| compound | space group | case | method | result |
|---|---|---|---|---|
| AlFe$_{4}$Mn$_{3}$V$_{2}$Si$_{2}$ | P$\bar{3}$m1, No. 164 | - | r2SCAN | volume 11.0 Å³/atom |
| K2TlY2ScS6 | C2/m | gap: HSE06, wavelength: 193, period: 100, width: 30, height: 150 | Meep, on r2SCAN with the gap of HSE06 | wire-grid extinction ratio at 193 nm 26.7 dB; wire-grid transmittance at 193 nm 28 % |
| K$_{4}$Cu$_{3}$O$_{5}$B | Pmmn, No. 59 | - | r2SCAN+U | volume 18.1 Å³/atom |
| AlY$_{3}$N$_{2}$ | P6$_{3}$/mmc, No. 194 | - | r2SCAN | root-mean-square Fermi velocity 5.16 10⁵ m/s; plasma frequency along a 4.40 eV; plasma frequency along b 4.40 eV; plasma frequency along c 1.20 eV |